Formula & Symmetry & System & Method & Remark & Result \\
\hline
VSe & Cmcm & +0.75% shear strain between [010] and [001] & SevenNet-l3i5 (machine-learned potential) & doubtful: it relaxed to a cell whose proportions differ from the given one's by over 8% & E$_{strain}$ 0.197 meV atom⁻¹; shearing stress (τ) 0.474 GPa \\
CuGaSSe & Cc & +1.5% biaxial strain in the (001) plane, other dimensions held & PBE & - & E$_{strain}$ 4.135 meV atom⁻¹; mean biaxial stress (tension positive) 2.048 GPa \\
ScBi$_2$FeO$_6$ & R3, rhombohedral & (0001) in-plane biaxial strain of +2% & SevenNet-0 (machine-learned potential) & - & E$_{strain}$ 7.458 meV atom⁻¹; mean biaxial stress (tension positive) 4.369 GPa \\
matlockite PbFCl & - & -4.5% [001] uniaxial strain, lateral dimensions fixed & PET-OMAD-S (machine-learned potential) & - & E$_{strain}$ 9.817 meV atom⁻¹; σ (uniaxial, tension positive) -3.776 GPa \\
VHfCN & P4/mmm, tetragonal & +2% (001) biaxial strain, out-of-plane dimension fixed & MACE-MPA-0 (machine-learned potential) & - & E$_{strain}$ 15.30 meV atom⁻¹; mean biaxial stress (tension positive) 10.68 GPa \\
K4NaCl5 & R-3m & +1.2% biaxial strain in the (0001) plane & MACE-MPA-0 (machine-learned potential) & - & E$_{strain}$ 0.753 meV atom⁻¹; mean biaxial stress (tension positive) 0.326 GPa \\
Ga5AlP6 & Pm & -1.5% biaxial strain in the (001) plane & GFN1-xTB (tight binding) & - & E$_{strain}$ 4.928 meV atom⁻¹; mean biaxial stress (tension positive) -2.422 GPa \\
PbZnSe2 & - & sheet, +3% biaxial strain in its plane & LDA & - & E$_{strain}$ 15.96 meV atom⁻¹; average in-plane stress (tensile positive) 2.366 N/m \\